PET-OMAD-S (machine-learned potential) run on NbRuAl2 (I-4m2) finished: K_0 = 167 GPa
PBE run on TiS2(1 1 0) slab (#29), slab thickness = 12.7 Å finished: ⟨d_NN⟩ = 2.358 Å, vertical distance between the film's topmost and bottommost nuclei = 11.20 Å, minimum nearest-neighbour distance = 2.193 Å
PBEsol run on ordered Zr0.5Ti0.5Si2(0 1 0) slab (#38), slab thickness = 5.4 Å finished: E_vac − E_F = 4.4 eV
PBEsol run on YScN2 (#8), neutral Y-on-Sc antisite defect (Y_Sc) (site 1 of 3), supercell size: 36 atoms, reference: pure elements finished: E_form = 0.5 eV
LDA run on NbWAl10 (#149), neutral Al vacancy (V_Al) (site 3 of 5), supercell size: 36 atoms (remark: doubtful) finished: electronic DOS in a window of about ±0.4 eV centered on the Fermi energy = 0.348 states/eV per atom
MACE-MPA-0 (machine-learned potential) run on Ti2Ni2GeSi (P21/m) finished: K_0 = 161 GPa
PBE run on Ge2Si3C3Sn2 (#156) finished: electronic DOS in a window of about ±0.4 eV centered on the Fermi energy = 0.112 states/eV per atom
PW91 run on Ti6GaAl5 (C2/m), (001) surface, 17.8 Å film (remark: doubtful: it includes the strain energy of another functional's geometry) finished: surface formation energy = 1.7 J m-2